| compound | symmetry | method | remark | energy of mixing from Ga2AlAsSb2 and Ga2InAsSb2 in the Imm2 structure [meV/atom] |
|---|---|---|---|---|
| Ga4AlInAs2Sb4 | C2 | LDA | doubtful: it includes the strain energy of another functional's geometry | -0.623 |